Relaxed structures from a DFT study of COOH adsorbed on Mo(110) precovered with 4.5 N(CH3)2 per nm²

They can include metastable forms and reference structures, such as a clean host or a free molecule. Learned potentials proposed many of the starting structures, and made any amorphous part.

A slab (C11H31Mo64N5O2), relaxed in rev-vdW-DF2 with the first 32 atoms held:
113
Lattice="10.9074 0 0 -3.6358 10.2836 0 0 0 25" pbc="T T F"
Mo 0 0 6
Mo 2.727 0 6
Mo 5.454 0 6
Mo 8.181 0 6
Mo -0.909 2.571 6
Mo 1.818 2.571 6
Mo 4.545 2.571 6
Mo 7.272 2.571 6
Mo -1.818 5.142 6
Mo 0.909 5.142 6
Mo 3.636 5.142 6
Mo 6.363 5.142 6
Mo -2.727 7.713 6
Mo 0 7.713 6
Mo 2.727 7.713 6
Mo 5.454 7.713 6
Mo 0.909 1.285 8.226
Mo 3.636 1.285 8.226
Mo 6.363 1.285 8.226
Mo 9.089 1.285 8.226
Mo 0 3.856 8.226
Mo 2.727 3.856 8.226
Mo 5.454 3.856 8.226
Mo 8.181 3.856 8.226
Mo -0.909 6.427 8.226
Mo 1.818 6.427 8.226
Mo 4.545 6.427 8.226
Mo 7.272 6.427 8.226
Mo -1.818 8.998 8.226
Mo 0.909 8.998 8.226
Mo 3.636 8.998 8.226
Mo 6.363 8.998 8.226
Mo 10.886 0.019 10.437
Mo 10.002 2.535 10.406
Mo -2.711 7.708 10.436
Mo 5.477 7.697 10.448
Mo 2.707 0.028 10.461
Mo 5.418 0.035 10.497
Mo 8.141 0.021 10.474
Mo 4.581 2.538 10.492
Mo 1.837 2.554 10.483
Mo 7.29 2.558 10.457
Mo -1.815 5.139 10.459
Mo 0.903 5.146 10.467
Mo 3.616 5.168 10.475
Mo 6.337 5.172 10.468
Mo 0.023 7.696 10.47
Mo 2.765 7.675 10.485
Mo 5.45 3.84 12.539
Mo 8.154 3.86 12.509
Mo -1.823 9.013 12.524
Mo 0.924 9.009 12.52
Mo 3.64 8.991 12.537
Mo 6.338 9.004 12.515
Mo 2.779 3.837 12.56
Mo 0.051 3.901 12.619
Mo -0.966 6.513 12.642
Mo 0.857 1.343 12.671
Mo 9.11 1.254 12.67
Mo 7.299 6.394 12.667
Mo 1.872 6.415 12.791
Mo 3.575 1.289 12.934
Mo 6.376 1.281 12.933
Mo 4.587 6.442 12.909
C 0.001 5.106 14.376
O 0.317 6.41 14.362
N 1.9 1.039 14.537
N 8.012 1.462 14.529
N 6.201 6.6 14.51
N 4.952 1.075 14.602
N 3.154 6.265 14.554
H -1.547 9.144 14.637
H 8.251 3.614 14.689
H 3.254 4.14 14.748
H 6.28 8.756 14.656
H 1.015 9.22 14.758
H 6.254 4.558 15.035
H 3.093 8.319 14.991
H 5.12 3.111 15.142
H 4.383 9.698 15.059
H 1.583 3.039 15.168
C -1.943 10.032 15.199
C 8.213 2.685 15.297
C 6.397 7.833 15.267
C 3.093 5.049 15.364
H -3.012 9.886 15.414
C 1.243 10.115 15.376
C 8.221 0.39 15.511
C 6.45 5.534 15.489
C 2.979 7.36 15.509
C 1.5 2.023 15.555
C 4.946 2.138 15.614
H -0.584 3.822 15.639
O -0.311 4.76 15.662
H 7.409 7.852 15.71
H 9.173 2.604 15.849
H 7.504 5.554 15.833
H 9.27 0.389 15.874
H 0.444 1.847 15.851
H 2.125 4.974 15.889
H 2.184 9.913 15.908
H 1.971 7.328 15.965
H 3.982 2.179 16.148
H 7.432 2.848 16.062
H 3.892 5.034 16.128
H 5.66 7.936 16.088
H 0.449 10.182 16.138
H -1.408 9.974 16.167
H 3.725 7.297 16.325
H 7.573 0.528 16.4
H 5.729 1.958 16.373
H 5.808 5.659 16.385
H 2.102 1.92 16.482

A slab (C11H31Mo64N5O2), relaxed in rev-vdW-DF2 with the first 32 atoms held:
113
Lattice="10.9074 0 0 -3.6358 10.2836 0 0 0 25" pbc="T T F"
Mo 0 0 6
Mo 2.727 0 6
Mo 5.454 0 6
Mo 8.181 0 6
Mo -0.909 2.571 6
Mo 1.818 2.571 6
Mo 4.545 2.571 6
Mo 7.272 2.571 6
Mo -1.818 5.142 6
Mo 0.909 5.142 6
Mo 3.636 5.142 6
Mo 6.363 5.142 6
Mo -2.727 7.713 6
Mo 0 7.713 6
Mo 2.727 7.713 6
Mo 5.454 7.713 6
Mo 0.909 1.285 8.226
Mo 3.636 1.285 8.226
Mo 6.363 1.285 8.226
Mo 9.089 1.285 8.226
Mo 0 3.856 8.226
Mo 2.727 3.856 8.226
Mo 5.454 3.856 8.226
Mo 8.181 3.856 8.226
Mo -0.909 6.427 8.226
Mo 1.818 6.427 8.226
Mo 4.545 6.427 8.226
Mo 7.272 6.427 8.226
Mo -1.818 8.998 8.226
Mo 0.909 8.998 8.226
Mo 3.636 8.998 8.226
Mo 6.363 8.998 8.226
Mo 5.444 0.009 10.441
Mo 4.558 2.568 10.443
Mo 3.619 5.149 10.436
Mo 2.726 7.679 10.411
Mo 4.528 10.281 10.45
Mo 2.696 0.031 10.476
Mo 10.872 0.028 10.496
Mo -0.875 2.537 10.483
Mo 1.835 2.55 10.469
Mo 7.296 2.567 10.466
Mo 0.871 5.162 10.471
Mo 6.344 5.161 10.458
Mo 9.053 5.184 10.488
Mo -2.695 7.685 10.49
Mo 0.011 7.698 10.455
Mo 5.474 7.687 10.483
Mo -0.025 3.87 12.537
Mo 2.708 3.875 12.524
Mo 5.479 3.861 12.548
Mo 8.181 3.875 12.541
Mo -1.849 9.011 12.545
Mo 0.885 9.021 12.505
Mo 3.585 8.985 12.548
Mo 6.368 1.334 12.642
Mo 6.41 8.971 12.564
Mo 3.669 1.266 12.683
Mo 1.849 6.394 12.656
Mo 4.51 6.45 12.66
Mo 9.169 1.358 12.806
Mo 0.989 1.332 12.945
Mo -0.874 6.447 12.934
Mo 7.216 6.458 12.946
O 4.89 9.789 14.026
C 7.501 0.424 14.189
N 5.587 6.19 14.53
N 0.823 6.732 14.522
N -0.465 1.447 14.601
N 2.617 1.514 14.551
H 5.621 3.995 14.634
N 8.615 6.436 14.614
H 0.909 8.918 14.586
H 2.606 3.682 14.655
H -0.692 3.545 14.773
H -2.154 8.523 14.908
H 8.216 4.37 14.971
H 7.111 9.686 15.091
H 0.837 4.725 15.183
C 5.337 4.918 15.209
C 1.135 8.003 15.183
H 5.567 8.208 15.238
H -0.87 9.779 15.15
C 2.775 2.77 15.274
C -0.684 2.642 15.408
O 7.195 0.484 15.537
H 4.277 4.847 15.498
C 8.515 5.284 15.515
C -2.224 7.599 15.5
H 2.204 8.059 15.461
C 10.52 0.352 15.584
C 2.947 0.492 15.551
H 6.446 1.112 15.599
C 1.058 5.723 15.564
C 5.308 7.202 15.567
H 3.794 2.838 15.699
H 4.017 0.561 15.839
H 4.233 7.198 15.836
H 9.241 2.594 15.915
H 2.116 5.742 15.901
H -1.441 5.089 16.037
H 9.574 0.251 16.143
H 2.055 2.857 16.111
H 5.939 4.817 16.134
H 7.785 7.683 16.135
H 0.538 8.143 16.107
H 0.091 2.757 16.189
H -1.347 7.534 16.169
H 0.413 0.566 16.311
H 7.755 5.477 16.292
H 2.356 0.625 16.478
H 0.433 5.924 16.458
H 5.869 6.97 16.494

A slab (C11H31Mo64N5O2), relaxed in rev-vdW-DF2 with the first 32 atoms held:
113
Lattice="10.9074 0 0 -3.6358 10.2836 0 0 0 25" pbc="T T F"
Mo 0 0 6
Mo 2.727 0 6
Mo 5.454 0 6
Mo 8.181 0 6
Mo -0.909 2.571 6
Mo 1.818 2.571 6
Mo 4.545 2.571 6
Mo 7.272 2.571 6
Mo -1.818 5.142 6
Mo 0.909 5.142 6
Mo 3.636 5.142 6
Mo 6.363 5.142 6
Mo -2.727 7.713 6
Mo 0 7.713 6
Mo 2.727 7.713 6
Mo 5.454 7.713 6
Mo 0.909 1.285 8.226
Mo 3.636 1.285 8.226
Mo 6.363 1.285 8.226
Mo 9.089 1.285 8.226
Mo 0 3.856 8.226
Mo 2.727 3.856 8.226
Mo 5.454 3.856 8.226
Mo 8.181 3.856 8.226
Mo -0.909 6.427 8.226
Mo 1.818 6.427 8.226
Mo 4.545 6.427 8.226
Mo 7.272 6.427 8.226
Mo -1.818 8.998 8.226
Mo 0.909 8.998 8.226
Mo 3.636 8.998 8.226
Mo 6.363 8.998 8.226
Mo 9.969 2.542 10.395
Mo 1.796 2.572 10.431
Mo -0.884 10.27 10.437
Mo 4.52 2.595 10.456
Mo 7.236 2.603 10.487
Mo 0.91 5.132 10.458
Mo 3.654 5.126 10.49
Mo 6.381 5.129 10.473
Mo 9.097 5.116 10.458
Mo -0.011 7.707 10.454
Mo 2.71 7.725 10.464
Mo 5.415 7.748 10.5
Mo 8.164 7.731 10.464
Mo 4.572 10.239 10.487
Mo -3.619 10.26 10.471
Mo 1.85 10.258 10.473
Mo 0.909 1.319 12.538
Mo 3.648 1.311 12.511
Mo 6.375 1.294 12.531
Mo 9.091 1.309 12.537
Mo 7.269 6.448 12.526
Mo 0.01 3.814 12.594
Mo 1.814 6.379 12.593
Mo -0.93 6.489 12.61
Mo 4.494 6.469 12.551
Mo -1.753 8.998 12.649
Mo 8.168 3.803 12.688
Mo 2.742 3.901 12.688
Mo 0.935 9.05 12.668
Mo 5.433 3.854 12.904
Mo 6.464 9.007 12.915
Mo 3.645 9.045 12.952
O 0.312 6.185 14.341
C 0.065 4.881 14.372
N 3.844 3.773 14.536
N 7.002 4.04 14.509
N -2.717 9.215 14.546
H 7.01 6.19 14.649
N 2.038 9.077 14.56
N 5.111 9.196 14.6
H 0.596 1.064 14.726
H 3.485 1.666 14.701
H 5.386 0.883 14.775
H 8.899 1.055 14.78
H 6.979 2.002 15.037
H 3.954 5.827 14.997
H -2.121 7.222 15.013
H 2.394 7.05 15.087
H 5.207 7.144 15.077
C 1.043 0.196 15.272
C 3.542 2.58 15.322
C 7.178 5.277 15.264
C 8.745 0.142 15.394
C 1.684 10.243 15.369
H 2.1 0.411 15.497
C 7.097 2.978 15.513
C 3.731 4.876 15.493
C 2.013 7.973 15.53
C -2.172 8.21 15.48
H -0.374 3.516 15.581
C 5.266 8.113 15.579
O -0.15 4.467 15.659
H 8.188 5.327 15.709
H 0.645 10.155 15.743
H 2.552 2.686 15.809
H -1.143 8.486 15.78
H 7.795 0.27 15.934
H 2.707 4.94 15.912
H 0.987 7.785 15.889
H 8.081 2.998 16.027
H 4.297 2.393 16.111
H 6.438 5.364 16.085
H 6.244 8.18 16.081
H 9.547 0.124 16.15
H 0.511 0.164 16.244
H 5.968 0.055 16.264
H 6.317 3.101 16.291
H 4.431 4.739 16.341
H -2.774 8.143 16.41
H 2.629 8.222 16.413
H 4.49 8.161 16.361

A slab (C11H31Mo64N5O2), relaxed in rev-vdW-DF2 with the first 32 atoms held:
113
Lattice="10.9074 0 0 -3.6358 10.2836 0 0 0 25" pbc="T T F"
Mo 0 0 6
Mo 2.727 0 6
Mo 5.454 0 6
Mo 8.181 0 6
Mo -0.909 2.571 6
Mo 1.818 2.571 6
Mo 4.545 2.571 6
Mo 7.272 2.571 6
Mo -1.818 5.142 6
Mo 0.909 5.142 6
Mo 3.636 5.142 6
Mo 6.363 5.142 6
Mo -2.727 7.713 6
Mo 0 7.713 6
Mo 2.727 7.713 6
Mo 5.454 7.713 6
Mo 0.909 1.285 8.226
Mo 3.636 1.285 8.226
Mo 6.363 1.285 8.226
Mo 9.089 1.285 8.226
Mo 0 3.856 8.226
Mo 2.727 3.856 8.226
Mo 5.454 3.856 8.226
Mo 8.181 3.856 8.226
Mo -0.909 6.427 8.226
Mo 1.818 6.427 8.226
Mo 4.545 6.427 8.226
Mo 7.272 6.427 8.226
Mo -1.818 8.998 8.226
Mo 0.909 8.998 8.226
Mo 3.636 8.998 8.226
Mo 6.363 8.998 8.226
Mo 5.47 0.001 10.446
Mo -1.795 5.143 10.435
Mo 6.39 5.133 10.446
Mo 2.73 7.72 10.425
Mo 0.001 0.009 10.471
Mo 2.708 0.011 10.45
Mo 1.807 2.584 10.457
Mo 4.533 2.585 10.47
Mo 7.262 2.579 10.489
Mo 9.986 2.561 10.46
Mo 0.897 5.15 10.482
Mo 3.658 5.112 10.494
Mo -2.716 7.725 10.49
Mo -0.01 7.731 10.485
Mo 5.447 7.725 10.461
Mo 4.548 10.273 10.455
Mo 6.436 1.24 12.546
Mo 3.584 1.301 12.53
Mo 4.558 6.387 12.54
Mo 7.282 6.38 12.531
Mo 0.967 8.995 12.543
Mo -0.068 3.935 12.567
Mo 1.829 6.476 12.601
Mo 0.887 1.239 12.663
Mo 9.167 1.329 12.681
Mo 2.747 3.831 12.694
Mo 8.149 3.811 12.658
Mo 6.284 8.921 12.679
Mo -1.906 9.022 12.694
Mo 3.635 9.012 12.67
Mo -0.854 6.545 12.828
Mo 5.41 3.865 12.889
O 1.413 4.769 14.106
C 0.338 5.58 14.303
H 4.241 1.265 14.491
N -0.327 1.445 14.491
N 3.911 3.427 14.523
N 6.954 3.804 14.492
N 4.829 8.761 14.471
H 5.038 6.616 14.604
N -1.242 8.067 14.563
H 0.862 8.664 14.624
H 6.601 1.72 14.826
H -0.826 3.499 14.774
H 7.159 5.888 14.798
H 7.203 9.683 14.958
H 8.378 0.502 15.093
C 3.776 2.091 15.111
C 4.766 7.51 15.217
H 7.685 7.666 15.195
C -0.074 8.652 15.242
C -0.373 2.653 15.321
H 3.558 5.375 15.279
C 0.09 0.385 15.413
H 2.724 1.858 15.353
C 6.923 2.633 15.366
C 7.176 4.947 15.372
C 4.473 9.792 15.463
C 3.668 4.353 15.642
C -2.23 7.841 15.627
H -0.289 9.676 15.593
H 1.162 0.481 15.672
H 0.625 2.95 15.689
O 0.148 5.636 15.662
H 3.766 7.358 15.665
H 3.386 9.773 15.681
H 7.912 2.423 15.808
H -0.646 6.187 15.801
H 8.161 4.87 15.873
H 4.358 1.993 16.049
H 5.513 7.495 16.041
H 0.244 8.054 16.121
H 9.894 2.487 16.212
H 6.215 2.79 16.202
H 2.735 4.091 16.173
H 6.4 5.032 16.159
H -1.989 6.977 16.287
H -2.291 8.709 16.306
H 10.435 0.437 16.366
H 4.494 4.305 16.376
H 5 9.607 16.419

A slab (C11H31Mo64N5O2), relaxed in rev-vdW-DF2 with the first 32 atoms held:
113
Lattice="10.9074 0 0 -3.6358 10.2836 0 0 0 25" pbc="T T F"
Mo 0 0 6
Mo 2.727 0 6
Mo 5.454 0 6
Mo 8.181 0 6
Mo -0.909 2.571 6
Mo 1.818 2.571 6
Mo 4.545 2.571 6
Mo 7.272 2.571 6
Mo -1.818 5.142 6
Mo 0.909 5.142 6
Mo 3.636 5.142 6
Mo 6.363 5.142 6
Mo -2.727 7.713 6
Mo 0 7.713 6
Mo 2.727 7.713 6
Mo 5.454 7.713 6
Mo 0.909 1.285 8.226
Mo 3.636 1.285 8.226
Mo 6.363 1.285 8.226
Mo 9.089 1.285 8.226
Mo 0 3.856 8.226
Mo 2.727 3.856 8.226
Mo 5.454 3.856 8.226
Mo 8.181 3.856 8.226
Mo -0.909 6.427 8.226
Mo 1.818 6.427 8.226
Mo 4.545 6.427 8.226
Mo 7.272 6.427 8.226
Mo -1.818 8.998 8.226
Mo 0.909 8.998 8.226
Mo 3.636 8.998 8.226
Mo 6.363 8.998 8.226
Mo 10.001 2.533 10.404
Mo 8.177 7.697 10.418
Mo 2.72 0.009 10.453
Mo 5.434 0.016 10.459
Mo 8.146 0.02 10.482
Mo 4.577 2.546 10.485
Mo 1.823 2.562 10.457
Mo 7.295 2.56 10.461
Mo 9.086 5.14 10.46
Mo 0.895 5.15 10.466
Mo 3.607 5.163 10.462
Mo 6.328 5.167 10.468
Mo -0.014 7.714 10.487
Mo 2.757 7.682 10.489
Mo 5.47 7.697 10.453
Mo -3.613 10.275 10.483
Mo 5.451 3.891 12.537
Mo 8.154 3.873 12.526
Mo 0.929 9.029 12.518
Mo 3.634 8.995 12.534
Mo 6.352 8.993 12.52
Mo 0.872 1.333 12.621
Mo 2.767 3.845 12.567
Mo 0.048 3.866 12.61
Mo -1.004 6.528 12.635
Mo 9.09 1.27 12.674
Mo 3.674 1.352 12.657
Mo 7.276 6.415 12.679
Mo 1.839 6.408 12.784
Mo -1.8 9.007 12.811
Mo 6.396 1.301 12.874
Mo 4.545 6.417 12.907
C 0.032 5.027 14.356
O 0.258 6.343 14.37
N 4.845 1.121 14.489
N 7.958 1.514 14.515
N 6.125 6.669 14.501
N 3.089 6.213 14.56
H 6.109 8.847 14.614
H 0.479 0.773 14.711
H 8.241 3.671 14.686
H 3.006 4.051 14.718
H 0.974 9.245 14.658
N -1.926 9.319 14.804
H 4.993 3.159 15.026
H 6.215 4.641 15.082
H 3.033 8.259 15.077
H 4.192 9.762 15.054
C 6.128 7.928 15.246
C 1.333 0.329 15.319
H 2.151 1.074 15.331
C 8.143 2.74 15.287
C 3.006 4.975 15.342
C 1.099 10.17 15.267
C 8.078 0.443 15.509
C 4.792 2.188 15.495
C 6.355 5.634 15.521
H -1.879 7.318 15.469
C 2.861 7.282 15.542
H -0.309 3.624 15.563
O -0.17 4.591 15.639
C -1.606 8.326 15.82
H 9.11 0.383 15.912
H 9.068 2.659 15.893
H 2.085 4.952 15.947
H 7.386 5.691 15.924
H 1.82 7.251 15.916
H 5.242 8.012 15.895
H 7.018 8.007 15.882
H 1.986 10.001 15.899
H 0.22 10.215 15.93
H 3.797 2.242 15.981
H 7.316 2.919 15.998
H 3.867 4.87 16.023
H -0.527 8.281 16.053
H 0.914 0.262 16.346
H 5.535 2.012 16.297
H 7.404 0.623 16.371
H 5.66 5.759 16.375
H 3.532 7.168 16.416
H -2.134 8.543 16.769

A slab (C10H30Mo64N5), relaxed in rev-vdW-DF2 with the first 32 atoms held:
109
Lattice="10.9074 0 0 -3.6358 10.2836 0 0 0 25" pbc="T T F"
Mo 0 0 6
Mo 2.727 0 6
Mo 5.454 0 6
Mo 8.181 0 6
Mo -0.909 2.571 6
Mo 1.818 2.571 6
Mo 4.545 2.571 6
Mo 7.272 2.571 6
Mo -1.818 5.142 6
Mo 0.909 5.142 6
Mo 3.636 5.142 6
Mo 6.363 5.142 6
Mo -2.727 7.713 6
Mo 0 7.713 6
Mo 2.727 7.713 6
Mo 5.454 7.713 6
Mo 0.909 1.285 8.226
Mo 3.636 1.285 8.226
Mo 6.363 1.285 8.226
Mo 9.089 1.285 8.226
Mo 0 3.856 8.226
Mo 2.727 3.856 8.226
Mo 5.454 3.856 8.226
Mo 8.181 3.856 8.226
Mo -0.909 6.427 8.226
Mo 1.818 6.427 8.226
Mo 4.545 6.427 8.226
Mo 7.272 6.427 8.226
Mo -1.818 8.998 8.226
Mo 0.909 8.998 8.226
Mo 3.636 8.998 8.226
Mo 6.363 8.998 8.226
Mo 10.889 0.01 10.442
Mo -0.894 2.563 10.437
Mo 7.293 2.561 10.446
Mo 0.9 5.146 10.448
Mo -1.824 5.16 10.447
Mo 2.711 0.017 10.477
Mo 5.419 0.037 10.482
Mo 8.146 0.029 10.47
Mo 1.845 2.542 10.472
Mo 4.581 2.534 10.491
Mo 3.612 5.157 10.467
Mo 6.336 5.169 10.481
Mo -2.711 7.704 10.452
Mo 0.013 7.701 10.455
Mo 2.756 7.682 10.482
Mo 5.473 7.696 10.457
Mo 2.753 3.845 12.533
Mo 5.454 3.837 12.54
Mo 0.006 3.879 12.535
Mo 8.172 3.876 12.529
Mo -1.799 8.963 12.536
Mo 3.627 9.016 12.531
Mo 6.334 9.004 12.519
Mo -0.889 6.423 12.61
Mo 0.926 8.986 12.552
Mo 0.859 1.305 12.656
Mo 9.107 1.255 12.671
Mo 7.287 6.386 12.683
Mo 1.813 6.476 12.702
Mo 3.561 1.297 12.93
Mo 6.374 1.299 12.934
Mo 4.563 6.429 12.897
N 1.864 1.093 14.537
N 8.038 1.56 14.525
N 3.019 6.284 14.508
N 6.139 6.626 14.506
N 4.951 1.133 14.603
H 8.064 3.743 14.619
H 6.241 8.791 14.641
H 3.027 4.145 14.696
H -1.468 9.234 14.707
H 1.072 9.286 14.808
H 1.254 3.077 15.002
H 3.113 8.334 14.985
H 4.933 3.194 15.062
H 6.149 4.588 15.055
H 4.405 9.823 15.149
C 8.295 2.828 15.216
C 2.856 5.065 15.296
C 6.331 7.865 15.256
C -1.904 10.106 15.256
C 1.301 10.192 15.407
C 8.275 0.531 15.548
C 1.391 2.108 15.496
H 9.35 2.905 15.535
C 6.301 5.569 15.513
C 2.911 7.375 15.478
H -2.962 9.905 15.483
C 4.934 2.228 15.579
H 1.842 5.016 15.735
H 7.333 7.876 15.723
H 9.335 0.531 15.875
H 0.412 1.804 15.915
H 7.321 5.594 15.949
H 1.895 7.42 15.92
H 2.266 10.021 15.907
H 7.656 2.941 16.115
H 3.595 5.008 16.12
H 5.574 7.985 16.056
H 4.032 2.179 16.215
H 5.811 2.174 16.248
H -1.361 10.12 16.222
H 0.532 10.255 16.196
H 5.58 5.701 16.344
H 3.632 7.236 16.309
H 2.086 2.227 16.353
H 7.659 0.722 16.45
